Computed values

gas-phase dissociative ionization e⁻ + Sn(OMe)4 → Sn(OMe)3 + OCH3⁺ (rearranged) + 2 e⁻
functional: r2SCAN-D4//ωB97X-D3(BJ)
remark: not checked against measurements
thermochemical threshold energy at 0 K: 10.16 eV

gas-phase ion-pair formation e⁻ + InCl3(NHMe2) → InCl2(NHMe2)⁺ + Cl⁻ + e⁻
functional: ωB97M-V//ωB97X-D3(BJ)
remark: not checked against measurements
thermochemical threshold energy at 0 K: 7.26 eV

gas-phase dissociative ionization e⁻ + TiF4(NCMe) → TiF3(NCMe) + F⁺ + 2 e⁻, NCMe: acetonitrile
functional: r2SCAN-D4//ωB97X-D3(BJ)
remark: not checked against measurements
thermochemical threshold energy at 0 K: 23.23 eV

gas-phase ion-pair formation e⁻ + toluene → C7H7⁺ (SMILES Cc1[c]cccc1) + H⁻ + e⁻
functional: PBE0-D3(BJ)//ωB97X-D3(BJ)
remark: not checked against measurements
thermochemical threshold energy at 0 K: 12.04 eV

the gas-phase dissociative electron attachment e⁻ + TiEtCl → TiCl⁻ + C2H5
functional: B2GP-PLYP-D3(BJ)//ωB97X-D3(BJ)
remark: not checked against measurements
thermochemical threshold energy at 0 K: 1.40 eV

gas-phase dissociative electron attachment e⁻ + TiCpH2 → TiCpH + H⁻
functional: r2SCAN-D4//ωB97X-D3(BJ)
remark: not checked against measurements
thermochemical threshold energy at 0 K: 1.77 eV

the gas-phase ion-pair formation e⁻ + VO(OMe)3 → V(OMe)3⁺ + O⁻ + e⁻
functional: r2SCAN-D4//ωB97X-D3(BJ)
remark: not checked against measurements
thermochemical threshold energy at 0 K: 11.51 eV

the gas-phase ion-pair formation e⁻ + Cr(CO)6 → Cr(CO)5⁻ + CO⁺ + e⁻
functional: B2GP-PLYP-D3(BJ)//ωB97X-D3(BJ)
remark: not checked against measurements; spin-contaminated
thermochemical threshold energy at 0 K: 14.28 eV